DFT results

BaCuGe3 (barium copper germanide), thin film exposing the (100) face, thickness ≈ 9 Å, indices referred to the ordered cell
functional: DFT (r2SCAN)
remark: doubtful
density of states within about 0.2 eV of the Fermi level: 0.288 states/eV per atom

Y-Pt-Ga compound YPt2Ga in P63/mmc, #194, (10-10) surface, d_slab = 11.3 Å
functional: DFT-PBEsol
density of states within about 0.2 eV of the Fermi level: 0.482 states/eV per atom

Bi3 I2 Nd2 O8 Sb1 in I4mm, #107
functional: hybrid DFT (HSE06)
net moment: 0.4 μB per atom

TaMoN (tantalum molybdenum nitride) in P4/nmm, #129, Se(N), doped with 12.5% selenium
functional: hybrid DFT (HSE06)
density of states within about 0.4 eV of the Fermi level: 0.214 states/eV per atom

BaCaAg2SeTeF2 in Imm2
functional: DFT (r2SCAN)
energy of mixing from Ba2Ag2SeTeF2 and Ca2Ag2SeTeF2 in the P4mm structure: 16.57 meV/atom

CdP2 in Pna21, Fe substituting for Cd, 1 in 8
functional: MACE-MPA-0 (machine-learned potential)
substitution energy: 0.9 eV

Cd5ZnSe6 (cadmium zinc selenide) in P1, #1, neutral V(Se) (site 4 of 6), 24-site supercell
functional: SCAN+rVV10
calculated widest gap near the Fermi level: 1.236 eV
calculated gap between filled and empty levels: 1.236 eV

Ti-Ni-Ga compound Ti5NiGa4 in P4/mmm, #123, (110) surface, d_slab = 5.9 Å
functional: DFT-PBEsol
calculated band gap: 0.0 eV

RbLiPdF6 in P312, (11-20) surface, 10.5 Å film
functional: DFT (r2SCAN)
electron affinity: 7.4 eV

La-Fe-Al compound LaFeAl11 in P-1, #2, neutral La(Al) (next to 8 Al and 1 Fe), 26-site supercell
functional: WC
density of states within about 0.4 eV of the Fermi level: 0.497 states/eV per atom

Ti-Rh-Ag compound Ti4RhAg, thin film exposing the (110) face, about 8 Å thick, with iridium in place of the outermost rhodium
functional: hybrid DFT (HSE06)
calculated band gap: 0.0 eV

Hf6MoAl in I4/mmm, (100) surface, 9.0 Å film
functional: hybrid DFT (HSE06)
remark: doubtful: it includes the strain energy of another functional's geometry
surface energy: 1.9 J/m²